When holes in Hg3SeS2 (Cmc21) is calculated with r2SCAN+SOC (remark: The undoped crystal's own electrons and holes change the coefficient by 10 μV/K or more up to 10¹⁹ per cm³ at 300 K, up to 10²⁰ at 600 K and up to 10²⁰ at 900 K, and the second set's often at heavier doping and lower temperature too. Those values, of which some even have their sign reversed, hang on the gap, and on giving electrons and holes the same relaxation time. r2SCAN can close a real gap. HSE06 gives these bands a gap of 0.23 eV), the Seebeck coefficient α for a doping density of 1e+18/cm³ at 600 K is -56 uV/K, the Seebeck coefficient α for a doping density of 1e+19/cm³ at 600 K is -9 uV/K, the Seebeck coefficient α for a doping density of 1e+20/cm³ at 600 K is 193 uV/K and the Seebeck coefficient α for a doping density of 1e+21/cm³ at 600 K is 98 uV/K.
We ran HSE06+SOC on holes in Ga3BN4 (Cm) and found that its Seebeck coefficient α for a doping density of 1e+18/cm³ at 600 K is 596 uV/K, its Seebeck coefficient α for a doping density of 1e+19/cm³ at 600 K is 399 uV/K, its Seebeck coefficient α for a doping density of 1e+20/cm³ at 600 K is 214 uV/K and its Seebeck coefficient α for a doping density of 1e+21/cm³ at 600 K is 106 uV/K.
When electrons in C8H4O4Sn (C2) is calculated with HSE06+SOC, the Seebeck coefficient α for a doping density of 1e+18/cm³ at 600 K is -707 uV/K, the Seebeck coefficient α for a doping density of 1e+19/cm³ at 600 K is -508 uV/K, the Seebeck coefficient α for a doping density of 1e+20/cm³ at 600 K is -310 uV/K and the Seebeck coefficient α for a doping density of 1e+21/cm³ at 600 K is -114 uV/K.
When holes in V2MoO8 (Cmm2) is calculated with r2SCAN+SOC (remark: The undoped crystal's own electrons and holes change the coefficient by 10 μV/K or more up to 10¹⁸ per cm³ at 900 K, and the second set's often at heavier doping and lower temperature too. Those values hang on the gap, and on giving electrons and holes the same relaxation time. r2SCAN usually makes a gap too narrow. HSE06 gives these bands a gap of 2.12 eV), the Seebeck coefficient α for a doping density of 1e+18/cm³ at 600 K is 735 uV/K, the Seebeck coefficient α for a doping density of 1e+19/cm³ at 600 K is 536 uV/K, the Seebeck coefficient α for a doping density of 1e+20/cm³ at 600 K is 338 uV/K and the Seebeck coefficient α for a doping density of 1e+21/cm³ at 600 K is 144 uV/K.
We ran r2SCAN+SOC on electrons in AlF3 (Cmcm) and found that its Seebeck coefficient α for a doping density of 1e+18/cm³ at 600 K is -514 uV/K, its Seebeck coefficient α for a doping density of 1e+19/cm³ at 600 K is -318 uV/K and its Seebeck coefficient α for a doping density of 1e+20/cm³ at 600 K is -139 uV/K.
When electrons in Ba4Nb2WO12 (R3m) is calculated with HSE06+SOC, the Seebeck coefficient α for a doping density of 1e+18/cm³ at 600 K is -650 uV/K, the Seebeck coefficient α for a doping density of 1e+19/cm³ at 600 K is -453 uV/K, the Seebeck coefficient α for a doping density of 1e+20/cm³ at 600 K is -264 uV/K and the Seebeck coefficient α for a doping density of 1e+21/cm³ at 600 K is -140 uV/K.
We ran r2SCAN+SOC on holes in La2BiN (P4/nmm) (remark: The undoped crystal's own electrons and holes change the coefficient by 10 μV/K or more up to 10²⁰ per cm³ at 300 K, up to 10²⁰ at 600 K and up to 10²¹ at 900 K, and the second set's often at heavier doping and lower temperature too. Those values, of which some even have their sign reversed, hang on the overlap, and on giving electrons and holes the same relaxation time. r2SCAN can close a real gap. HSE06 gives these bands no gap) and found that its Seebeck coefficient α for a doping density of 1e+18/cm³ at 600 K is -7 uV/K, its Seebeck coefficient α for a doping density of 1e+19/cm³ at 600 K is -5 uV/K, its Seebeck coefficient α for a doping density of 1e+20/cm³ at 600 K is 16 uV/K and its Seebeck coefficient α for a doping density of 1e+21/cm³ at 600 K is 74 uV/K.
When holes in perovskite yttrium orthoscandate is calculated with r2SCAN+SOC, the Seebeck coefficient α for a doping density of 1e+18/cm³ at 600 K is 705 uV/K, the Seebeck coefficient α for a doping density of 1e+19/cm³ at 600 K is 507 uV/K, the Seebeck coefficient α for a doping density of 1e+20/cm³ at 600 K is 314 uV/K and the Seebeck coefficient α for a doping density of 1e+21/cm³ at 600 K is 154 uV/K.
When electrons in Ca5Ga6O14 (Cmc21) is calculated with r2SCAN+SOC, the Seebeck coefficient α for a doping density of 1e+18/cm³ at 600 K is -464 uV/K, the Seebeck coefficient α for a doping density of 1e+19/cm³ at 600 K is -270 uV/K and the Seebeck coefficient α for a doping density of 1e+20/cm³ at 600 K is -105 uV/K.
We ran HSE06+SOC on holes in SnF4 (I4/mmm) and found that its Seebeck coefficient α for a doping density of 1e+18/cm³ at 600 K is 880 uV/K, its Seebeck coefficient α for a doping density of 1e+19/cm³ at 600 K is 681 uV/K, its Seebeck coefficient α for a doping density of 1e+20/cm³ at 600 K is 483 uV/K and its Seebeck coefficient α for a doping density of 1e+21/cm³ at 600 K is 289 uV/K.
When holes in Hf3ZrS8 (R-3m) is calculated with r2SCAN+SOC (remark: The undoped crystal's own electrons and holes change the coefficient by 10 μV/K or more up to 10¹⁸ per cm³ at 900 K, and the second set's often at heavier doping and lower temperature too. Those values hang on the gap, and on giving electrons and holes the same relaxation time. r2SCAN usually makes a gap too narrow. HSE06 gives these bands a gap of 1.69 eV), the Seebeck coefficient α for a doping density of 1e+18/cm³ at 600 K is 682 uV/K, the Seebeck coefficient α for a doping density of 1e+19/cm³ at 600 K is 484 uV/K, the Seebeck coefficient α for a doping density of 1e+20/cm³ at 600 K is 287 uV/K and the Seebeck coefficient α for a doping density of 1e+21/cm³ at 600 K is 109 uV/K.
When electrons in CdBeS2 (P-4m2) is calculated with HSE06+SOC, the Seebeck coefficient α for a doping density of 1e+18/cm³ at 600 K is -408 uV/K, the Seebeck coefficient α for a doping density of 1e+19/cm³ at 600 K is -217 uV/K and the Seebeck coefficient α for a doping density of 1e+20/cm³ at 600 K is -73 uV/K.
We ran r2SCAN+SOC on holes in Sr2Bi2O5 (Pnma) and found that its Seebeck coefficient α for a doping density of 1e+18/cm³ at 600 K is 724 uV/K, its Seebeck coefficient α for a doping density of 1e+19/cm³ at 600 K is 525 uV/K, its Seebeck coefficient α for a doping density of 1e+20/cm³ at 600 K is 328 uV/K and its Seebeck coefficient α for a doping density of 1e+21/cm³ at 600 K is 146 uV/K.
We ran HSE06+SOC on holes in Ca3HfZr2N6 (C2/m) and found that its Seebeck coefficient α for a doping density of 1e+18/cm³ at 600 K is 554 uV/K, its Seebeck coefficient α for a doping density of 1e+19/cm³ at 600 K is 358 uV/K, its Seebeck coefficient α for a doping density of 1e+20/cm³ at 600 K is 181 uV/K and its Seebeck coefficient α for a doping density of 1e+21/cm³ at 600 K is 72 uV/K.
We ran HSE06+SOC on holes in platinum disulphide (R-3m) and found that its Seebeck coefficient α for a doping density of 1e+18/cm³ at 600 K is 760 uV/K, its Seebeck coefficient α for a doping density of 1e+19/cm³ at 600 K is 562 uV/K, its Seebeck coefficient α for a doping density of 1e+20/cm³ at 600 K is 364 uV/K and its Seebeck coefficient α for a doping density of 1e+21/cm³ at 600 K is 176 uV/K.
When electrons in KMgBO3 (P213) is calculated with HSE06+SOC, the Seebeck coefficient α for a doping density of 1e+18/cm³ at 600 K is -502 uV/K, the Seebeck coefficient α for a doping density of 1e+19/cm³ at 600 K is -306 uV/K and the Seebeck coefficient α for a doping density of 1e+20/cm³ at 600 K is -130 uV/K.
We ran r2SCAN+SOC on holes in Sr3AlSb3 (Cmce) (remark: The undoped crystal's own electrons and holes change the coefficient by 10 μV/K or more up to 10¹⁹ per cm³ at 900 K, and the second set's often at heavier doping and lower temperature too. Those values hang on the gap, and on giving electrons and holes the same relaxation time. r2SCAN usually makes a gap too narrow. HSE06 gives these bands a gap of 0.83 eV) and found that its Seebeck coefficient α for a doping density of 1e+18/cm³ at 600 K is 556 uV/K, its Seebeck coefficient α for a doping density of 1e+19/cm³ at 600 K is 368 uV/K, its Seebeck coefficient α for a doping density of 1e+20/cm³ at 600 K is 182 uV/K and its Seebeck coefficient α for a doping density of 1e+21/cm³ at 600 K is 45 uV/K.
We ran r2SCAN+SOC on holes in AgCuIn2S4 (I-4) (remark: The undoped crystal's own electrons and holes change the coefficient by 10 μV/K or more up to 10¹⁹ per cm³ at 600 K and up to 10¹⁹ at 900 K, and the second set's often at heavier doping and lower temperature too. Those values, of which some even have their sign reversed, hang on the gap, and on giving electrons and holes the same relaxation time. r2SCAN usually makes a gap too narrow. HSE06 gives these bands a gap of 1.26 eV) and found that its Seebeck coefficient α for a doping density of 1e+18/cm³ at 600 K is 102 uV/K, its Seebeck coefficient α for a doping density of 1e+19/cm³ at 600 K is 491 uV/K, its Seebeck coefficient α for a doping density of 1e+20/cm³ at 600 K is 314 uV/K and its Seebeck coefficient α for a doping density of 1e+21/cm³ at 600 K is 146 uV/K.
When holes in La2GeI2 (R-3m) is calculated with HSE06+SOC, the Seebeck coefficient α for a doping density of 1e+18/cm³ at 600 K is 160 uV/K, the Seebeck coefficient α for a doping density of 1e+19/cm³ at 600 K is 515 uV/K, the Seebeck coefficient α for a doping density of 1e+20/cm³ at 600 K is 340 uV/K and the Seebeck coefficient α for a doping density of 1e+21/cm³ at 600 K is 174 uV/K.
When holes in CuAlTeSe (I212121) is calculated with r2SCAN+SOC (remark: The undoped crystal's own electrons and holes change the coefficient by 10 μV/K or more up to 10¹⁸ per cm³ at 900 K, and the second set's often at heavier doping and lower temperature too. Those values hang on the gap, and on giving electrons and holes the same relaxation time. r2SCAN usually makes a gap too narrow. HSE06 gives these bands a gap of 1.70 eV), the Seebeck coefficient α for a doping density of 1e+18/cm³ at 600 K is 641 uV/K, the Seebeck coefficient α for a doping density of 1e+19/cm³ at 600 K is 444 uV/K, the Seebeck coefficient α for a doping density of 1e+20/cm³ at 600 K is 261 uV/K and the Seebeck coefficient α for a doping density of 1e+21/cm³ at 600 K is 131 uV/K.
When electrons in SrO3 (Aea2) is calculated with r2SCAN+SOC, the Seebeck coefficient α for a doping density of 1e+18/cm³ at 600 K is -626 uV/K, the Seebeck coefficient α for a doping density of 1e+19/cm³ at 600 K is -428 uV/K, the Seebeck coefficient α for a doping density of 1e+20/cm³ at 600 K is -238 uV/K and the Seebeck coefficient α for a doping density of 1e+21/cm³ at 600 K is -99 uV/K.
When holes in aluminum orthotantalate (C2/m) is calculated with HSE06+SOC, the Seebeck coefficient α for a doping density of 1e+18/cm³ at 600 K is 796 uV/K, the Seebeck coefficient α for a doping density of 1e+19/cm³ at 600 K is 597 uV/K, the Seebeck coefficient α for a doping density of 1e+20/cm³ at 600 K is 400 uV/K and the Seebeck coefficient α for a doping density of 1e+21/cm³ at 600 K is 210 uV/K.
We ran r2SCAN+SOC on electrons in Ba3In(BO3)3 (R-3) and found that its Seebeck coefficient α for a doping density of 1e+18/cm³ at 600 K is -529 uV/K, its Seebeck coefficient α for a doping density of 1e+19/cm³ at 600 K is -333 uV/K, its Seebeck coefficient α for a doping density of 1e+20/cm³ at 600 K is -152 uV/K and its Seebeck coefficient α for a doping density of 1e+21/cm³ at 600 K is -24 uV/K.
We ran HSE06+SOC on holes in BaScSe2F (P4/mmm) and found that its Seebeck coefficient α for a doping density of 1e+18/cm³ at 600 K is 512 uV/K, its Seebeck coefficient α for a doping density of 1e+19/cm³ at 600 K is 317 uV/K, its Seebeck coefficient α for a doping density of 1e+20/cm³ at 600 K is 150 uV/K and its Seebeck coefficient α for a doping density of 1e+21/cm³ at 600 K is 83 uV/K.
We ran HSE06+SOC on holes in Ba4Ti3O10 (Fmm2) and found that its Seebeck coefficient α for a doping density of 1e+18/cm³ at 600 K is 811 uV/K, its Seebeck coefficient α for a doping density of 1e+19/cm³ at 600 K is 613 uV/K, its Seebeck coefficient α for a doping density of 1e+20/cm³ at 600 K is 414 uV/K and its Seebeck coefficient α for a doping density of 1e+21/cm³ at 600 K is 213 uV/K.
When holes in Ag2GeTeS2 (Imm2) is calculated with HSE06+SOC, the Seebeck coefficient α for a doping density of 1e+18/cm³ at 600 K is 535 uV/K, the Seebeck coefficient α for a doping density of 1e+19/cm³ at 600 K is 340 uV/K, the Seebeck coefficient α for a doping density of 1e+20/cm³ at 600 K is 165 uV/K and the Seebeck coefficient α for a doping density of 1e+21/cm³ at 600 K is 65 uV/K.
We ran r2SCAN+SOC on electrons in rhombohedral dysprosium oxide fluoride and found that its Seebeck coefficient α for a doping density of 1e+18/cm³ at 600 K is -720 uV/K, its Seebeck coefficient α for a doping density of 1e+19/cm³ at 600 K is -522 uV/K, its Seebeck coefficient α for a doping density of 1e+20/cm³ at 600 K is -324 uV/K and its Seebeck coefficient α for a doping density of 1e+21/cm³ at 600 K is -129 uV/K.
We ran HSE06+SOC on electrons in Ag2CdSiSe4 (I-42m) and found that its Seebeck coefficient α for a doping density of 1e+18/cm³ at 600 K is -340 uV/K, its Seebeck coefficient α for a doping density of 1e+19/cm³ at 600 K is -158 uV/K and its Seebeck coefficient α for a doping density of 1e+20/cm³ at 600 K is -49 uV/K.
When electrons in BaThBr6 (Pmma) is calculated with r2SCAN+SOC (remark: The electrons are so heavy that they may hop rather than move in bands, which the calculation assumes), the Seebeck coefficient α for a doping density of 1e+18/cm³ at 600 K is -781 uV/K, the Seebeck coefficient α for a doping density of 1e+19/cm³ at 600 K is -583 uV/K, the Seebeck coefficient α for a doping density of 1e+20/cm³ at 600 K is -385 uV/K and the Seebeck coefficient α for a doping density of 1e+21/cm³ at 600 K is -187 uV/K.
When holes in NdPt3B (P4mm) is calculated with r2SCAN+SOC (remark: The undoped crystal's own electrons and holes change the coefficient by 10 μV/K or more up to 10²¹ per cm³ at 300 K, up to 10²¹ at 600 K and up to 10²¹ at 900 K, and the second set's often at heavier doping and lower temperature too. Those values, of which some even have their sign reversed, hang on the overlap, and on giving electrons and holes the same relaxation time. r2SCAN can close a real gap. In the DFT code and without spin-orbit coupling, HSE06 gives these bands no gap), the Seebeck coefficient α for a doping density of 1e+18/cm³ at 600 K is -4 uV/K, the Seebeck coefficient α for a doping density of 1e+19/cm³ at 600 K is -4 uV/K, the Seebeck coefficient α for a doping density of 1e+20/cm³ at 600 K is -3 uV/K and the Seebeck coefficient α for a doping density of 1e+21/cm³ at 600 K is 1 uV/K.
We ran r2SCAN+SOC on holes in Li4WO5 (P-1) and found that its Seebeck coefficient α for a doping density of 1e+18/cm³ at 600 K is 825 uV/K, its Seebeck coefficient α for a doping density of 1e+19/cm³ at 600 K is 626 uV/K, its Seebeck coefficient α for a doping density of 1e+20/cm³ at 600 K is 428 uV/K and its Seebeck coefficient α for a doping density of 1e+21/cm³ at 600 K is 230 uV/K.
When holes in In2SeS2 (I41md) is calculated with HSE06+SOC, the Seebeck coefficient α for a doping density of 1e+18/cm³ at 600 K is 726 uV/K, the Seebeck coefficient α for a doping density of 1e+19/cm³ at 600 K is 529 uV/K, the Seebeck coefficient α for a doping density of 1e+20/cm³ at 600 K is 335 uV/K and the Seebeck coefficient α for a doping density of 1e+21/cm³ at 600 K is 162 uV/K.